{"formula": "Nb5Ba2O9", "sg": "P4/mmm, tetragonal", "xc": "r²SCAN", "spin polarization of the current (negative for minority spin) [%]": 0.00, "ω_p,min over all directions [eV]": 1.18, "free-carrier plasma frequency along the direction where it is highest [eV]": 3.65, "resistivity × mean free path (ρλ) [10⁻¹⁶ Ω m²]": 30.5, "ρλ along the best axis [10⁻¹⁶ Ω m²]": 21.6, "resistivity–mean free path product along the least favorable axis [10⁻¹⁶ Ω m²]": 178.5}